Formula & Space group & System & Method & Remark & Result \\
\hline
intermetallic RuCu4Al5 & Cm, no. 8 & - & PBEsol & - & mean density of states in a window of roughly ±0.4 eV centred on E_F 0.326 states/eV per atom \\
monoclinic CeNbO4 & - & - & r²SCAN & - & mean density of states in a window of roughly ±0.4 eV centred on E_F 0.669 states/eV per atom; spin polarisation near the Fermi level 88.82 %; highest spin magnetic moment among all atomic sites 0.826 μB \\
PuNi5 & P6/mmm & Co substituting for Ni (6-fold site), 1 in 30 & LDA & doubtful & mean density of states in a window of roughly ±0.4 eV centred on E_F 1.915 states/eV per atom; spin polarisation near the Fermi level 67.92 %; net spin magnetisation per cell 17.73 μB; highest spin magnetic moment among all atomic sites 4.311 μB \\
scandium indium oxide (Sc3InO2) & Pmmn, no. 59 & neutral scandium interstitial, 24 atoms per supercell & HSE06 & - & mean density of states in a window of roughly ±0.4 eV centred on E_F 0.414 states/eV per atom \\
intermetallic CaPd2Zn2 & P4/mbm, no. 127 & platinum substituting for palladium, 1/12 substitution & vdW-DF-cx & - & mean density of states in a window of roughly ±0.4 eV centred on E_F 0.334 states/eV per atom \\
ScV2Ga4 & I4/mmm & neutral V-on-Sc antisite, 28-atom cell & r²SCAN & - & mean density of states in a window of roughly ±0.4 eV centred on E_F 0.504 states/eV per atom; spin polarisation near the Fermi level 11.20 %; net spin magnetisation per cell 0.823 μB; highest spin magnetic moment among all atomic sites 2.366 μB \\
SnPtS3Te & P3m1 & P substituting for S (site 2 of 3), 1 in 12 & revTPSS & - & mean density of states in a window of roughly ±0.4 eV centred on E_F 0.321 states/eV per atom \\
barium scandium iridium oxide (BaScIrO6) & P312, no. 149 & neutral barium interstitial, 27 atoms per supercell & r²SCAN & - & mean density of states in a window of roughly ±0.4 eV centred on E_F 0.293 states/eV per atom; spin polarisation near the Fermi level 97.81 %; net spin magnetisation per cell 8 μB; highest spin magnetic moment among all atomic sites 1.197 μB \\